{"formula": "4H-SiC", "case": "pair made of C on the Si site and interstitial C (C_Si–C_i), 4H polytype, charge -1, spin 1/2, on the quasi-cubic site of Si, about Cs symmetry, nucleus: C with 3 C at 1.43 to 1.54 Å, part of the defect and with the most spin", "xc": "PBEsol on HSE06 geometries", "isotropic ¹³C hyperfine coupling constant [MHz]": 53.5, "anisotropic ¹³C HFC A_aniso (A∥ = A_iso + 2A_aniso) [MHz]": 49.9, "atomic spin population (Voronoi partitioning) [electrons]": 0.470}
{"formula": "β-Ga2O3", "case": "pair made of S replacing O and an O vacancy defect (SO–VO), on the O site with 3 Ga neighbours at a mean 1.91 Å and the O site with 4 Ga neighbours at a mean 2.01 Å, net spin 0 μB at charge +2 and 1 μB at charge +1, in a metastable form at charge +1", "xc": "HISS + one-dimensional multiphonon theory with HSE06 coupling", "remark": "one charge is never the lowest (negative U); from an extrapolated curve; near or past the s-wave limit, so it only shows fast capture; such values missed their lab check badly, and real capture can be far faster", "electron capture cross-section σn at room temperature via direct multiphonon emission, defect charge q = +2 before capture [cm²]": 1.7e-12}
{"formula": "surface reaction CH3CH2OH(ads) + Cl(ads) → CH3CH2O(ads) + HCl(ads) on Ru(0001) bearing 5.9 preadsorbed Cl per nm²", "case": "1.02 nm² cell", "xc": "rev-vdW-DF2", "O–H distance in the transition state, breaking bond [Å]": 1.89, "d(H–Cl) at the transition state for the incipient bond [Å]": 1.33, "magnitude of the TS imaginary frequency with the slab atoms held fixed [cm⁻¹]": 250, "Bader charge on the adsorbate in the transition state (net) [e]": -0.42, "change in forward activation energy on including zero-point energy [eV]": -0.13}
{"formula": "aqueous etch step in which H2O cleaves the Ge-Ge bond of GeH(OH)2-GeH3 (cluster model of Ge) with assistance from H3PO4", "case": "3 further explicit waters, etchant at 1 mol/L, direct path with no adduct", "xc": "ωB97M-V/C-PCM//B3LYP-D4", "remark": "this method missed its lab check; ωB97M-V's barriers for Ge and SiGe are far above those from measured etch rates", "Δ‡G at 25 °C (greatest increase from the reactants or any preceding local minimum) [kJ mol⁻¹]": 154.0, "log10 k (Eyring, per bond, k in s⁻¹, 25 °C, 1 M etchant)": -14.2}
{"formula": "α-Al2O3", "sg": "R-3c", "case": "interstitial Ir, in its lowest form at each charge", "xc": "HSE06", "remark": "the supercell may bias an open shell's anisotropy; not checked against measurements", "∂E^f/∂ε_biax, (001) plane, tensile ε > 0, q = +2, EF = VBM [meV/%]": -221, "dE_f/dε for uniaxial stress ∥ [100] (ε > 0 in tension, q = +2, EF = E_VBM, min. over orientations) [meV/%]": -104, "maximum strain derivative of the defect formation energy over orientations, uniaxial tension along [100], charge state +2, Fermi level at the VBM [meV/%]": -59}
{"formula": "Ge(100)-(2×1) with every dimer capped by one OH and one H, the OH groups aligned on one side of the row", "case": "F atom (bonded to Ge of the surface) of reacted XeF2 (split into Xe (with no bond to the surface) and 2 × F (on Ge)), coverage 0.78 per nm²", "xc": "r2SCAN ΔSCF on r2SCAN+rVV10 geometries", "remark": "its lab check passed, but had no case like this; other products may be lower", "F 1s BE (vs. E_vac of the adsorbate-free surface, one-point calibration to experiment) [eV]": 689.32}
{"formula": "thermal ALD of ZrAl3 on Al-terminated D023-ZrAl3(110) from Zr(N(CH3)2)3Cp, then Al(N(CH3)2)3, then H2", "case": "doses: 10 Pa for 2 s then 100 Pa for 10 s then 100 Pa for 10 s, with 5 s purges", "xc": "a mean-field microkinetic model on RPBE//rev-vdW-DF2 (worse than guessing on published processes)", "remark": "this model missed its lab check; the model has no sink for the precursor's carbon, so any that stays limits growth; saturation is unsure, as dense layers rebuild the surface; no growth of ZrAl3, with solid ZrN favoured; that may be false, as this functional puts deposition too far uphill", "net per-cycle Al growth at 100 °C [atoms/nm²]": 0.00, "net per-cycle Zr growth at 100 °C [atoms/nm²]": 0.00}
{"formula": "clean Mo(110)", "case": "band of the in-plane vibration of H bonded to three Mo (the lower in wavenumber of 2 such; one mode per cell) at the reacting site after the step C5H5* → C5H4* + H* (earlier: Cp is adsorbed alone), 1.1 nm² cell", "xc": "rev-vdW-DF2", "remark": "not checked against measurements; the product may have lower forms", "out-of-plane IR intensity per cell [km/mol]": 0.2}